Simulation summary

* ferroelectric LiNbO3 (R3c), In on Nb's site, with the pure elements as reservoirs: r²SCAN with HSE06 band edges (remark: not checked against measurements) defect formation enthalpy with the Fermi energy at midgap 6.14 eV, stable charge state q at midgap EF -2 e
* wurtzite ZnO, titanium-on-zinc substitution, chemical potentials referenced to the elemental phases: rev-vdW-DF2 with HSE06 band edges (remark: not checked against measurements) defect formation enthalpy with the Fermi energy at midgap -5.09 eV, stable charge state q at midgap EF 2 e
* ScAl7N8 (Cm), Ge on Sc's site, an ordered alloy, with the pure elements as reservoirs: DFT-HSE06 (remark: a hybrid suits this metal reservoir poorly; not checked against measurements) defect formation enthalpy with the Fermi energy at midgap 2.36 eV, stable charge state q at midgap EF 1 e, formation energy at the VBM for charge state +1 -0.33 eV
* zincblende SiC, chlorine-on-carbon substitution, chemical potentials referenced to the elemental phases: rev-vdW-DF2 with HSE06 band edges (remark: not converged with the cell's size; an unsure finite-size correction; not checked against measurements) defect formation enthalpy with the Fermi energy at midgap 3.19 eV, stable charge state q at midgap EF 3 e
* rutile TiO2, interstitial chlorine, chemical potentials referenced to the elemental phases: r²SCAN with HSE06 band edges (remark: a lower state may be missing; the guest may have taken a host atom's site; not checked against measurements) defect formation enthalpy with the Fermi energy at midgap 4.60 eV, stable charge state q at midgap EF 1 e
* AlSb (F-43m, cubic), magnesium-on-aluminum substitution, chemical potentials referenced to the elemental phases: DFT-HSE06 (remark: not checked against measurements) defect formation enthalpy with the Fermi energy at midgap -0.01 eV, stable charge state q at midgap EF -1 e, formation energy at the VBM for charge state 0 0.69 eV, formation energy at the VBM for charge state -1 0.87 eV
* cubic CaF2, interstitial zinc, chemical potentials referenced to the elemental phases: r²SCAN with HSE06 band edges (remark: a lower state may be missing; not checked against measurements) defect formation enthalpy with the Fermi energy at midgap 2.19 eV, stable charge state q at midgap EF 2 e
* wurtzite GaN (P63mc), interstitial Ar, with the pure elements as reservoirs: r²SCAN with HSE06 band edges (remark: a lower state may be missing; not checked against measurements) defect formation enthalpy with the Fermi energy at midgap 9.91 eV, stable charge state q at midgap EF 0.00 e